When a Se substitutional on Cl in trigonal LiCl (lithium chloride) (space group #156) (sublattice concentration 1/18) is calculated with PBE, the substitutional energy is 3.40 eV.
When a Sb substitutional on Si (site 8 of 9) in trigonal GeSi3 (space group #156) (sublattice concentration 1/27) is calculated with PBEsol, the substitutional energy is 0.96 eV.
When a Sn substitutional on Ge in tetragonal GeSiO4 (space group #113) (sublattice concentration 1/4) is calculated with PBE, the substitutional energy is 0.84 eV.
We ran PET-OMat-S (machine-learned potential) on a Ru substitutional on Ni in cubic NiCo3Si8 (space group #221) (sublattice concentration 1/4) and found that its substitutional energy is 0.79 eV.
We ran LDA on an In substitutional on Ge in tetragonal ZrGeO4 (zirconium orthogermanate) (space group #125) (sublattice concentration 1/4) (remark: doubtful: it includes the strain energy of another functional's geometry) and found that its substitutional energy is 3.00 eV.
We ran PBEsol on Nb substituting for Mo (site 1 of 3) in Mo2S3Se (space group P-6m2) (1 in 12) (remark: doubtful: it includes the strain energy of another functional's geometry) and found that its substitutional energy is -0.51 eV.
When a Bi substitutional on Ta in monoclinic TaTe4 (tantalum tetratelluride) (space group #15) (sublattice concentration 1/6) is calculated with PET-MAD-S 1.6 (machine-learned potential), the substitutional energy is 1.88 eV.
When a C substitutional on N (site 6 of 6) in monoclinic GaInN2 (space group #8) (sublattice concentration 1/18) is calculated with r²SCAN+D3(BJ), the substitutional energy is 3.28 eV.
When an I substitutional on S in 2H-MoSSe (space group #186) (+1.5% biaxial strain in the (0001) plane, 1/8 doping) is calculated with rev-vdW-DF2, the substitutional energy is 2.11 eV.
When a Fe substitutional on Ga (site 3 of 3) in rhombohedral AlGa5As3Sb3 (space group #146) (sublattice concentration 1/10) is calculated with PET-OMat-S (machine-learned potential), the substitutional energy is 1.72 eV.
When a Br substitutional on Te in hexagonal MoTaS2Te2 (space group #187) (sublattice concentration 1/8) is calculated with PBE+D3(BJ), the substitutional energy is -1.09 eV.
We ran PBE on a P substitutional on Se (site 2 of 6) in trigonal ZnMgSe2 (space group #156) (sublattice concentration 1/18) and found that its substitutional energy is 2.86 eV.
We ran r²SCAN+rVV10 on an Au substitutional on Mg (next to 1 S and 3 Se) in trigonal Cd4Mg2S5Se (space group #156) (sublattice concentration 1/6) (remark: doubtful: it includes the strain energy of another functional's geometry) and found that its substitutional energy is 4.24 eV.
We ran PBEsol on Sn substituting for Ga in InGa2Al3P6 (space group Cm) (1 in 6) (remark: doubtful) and found that its substitutional energy is 1.57 eV.
When a Zr substitutional on Sn in cubic perovskite barium metastannate (sublattice concentration 1/7) is calculated with PBEsol, the substitutional energy is -5.81 eV.
We ran SevenNet-0 (machine-learned potential) on Se substituting for P (site 7 of 8) in YTh3P8 (space group Pm) (1 in 16) and found that its substitutional energy is -1.33 eV.